Simulation summary

Q: What does transition-state theory on HSE06-D3(BJ)//r²SCAN+rVV10 give for the reaction As (adatom) + Si (top layer) → As (top layer) + Si (adatom) (an adatom's exchange into the top layer) on clean Si(001)-2×1, strained by +3.0% in its plane (2.51 nm² cell) (remark: not checked against measurements; a bare dimer is flat rather than buckled in some state; a structure isn't fully relaxed; its electronic state is in doubt; on this stretched face a flat dimer may be lower)?
A: The log10[k(400 °C)/s⁻¹] is 4.8, the log10[k(600 °C)/s⁻¹] is 6.7, the log10[k(800 °C)/s⁻¹] is 7.9 and the log10[k(1000 °C)/s⁻¹] is 8.7.